Calculated properties

crystal & case & functional & remark & quadrupole coupling constant C_Q of ¹¹⁵In [MHz] & quadrupolar asymmetry \\
\hline
amorphous In-Zn-O with In:Zn = 5:1 & In atom (bonded to 6 O at 2.05 to 2.33 Å), quenched, defect-free, sample ID 7 & r2SCAN & such values missed their lab check, which had only other elements; a learned potential made the glass; the sign means little, as η is near 1 & 162 & 0.99 \\